{"formula": "L12 Rh3Nb", "case": "species: B Ge Re Ru Si Sn", "xc": "DFT-r2SCAN", "energy given off on taking up solid Ru [eV per Ru atom]": 0, "first-step mass gain due to Ru uptake [%]": 0.0, "driving force (−ΔE) for reaction with solid Si [eV per Si atom]": 1.43, "first-step mass gain due to Si uptake [%]": 11.7, "energy given off on taking up solid Sn [eV per Sn atom]": 0.45, "first-step mass gain due to Sn uptake [%]": 88.7}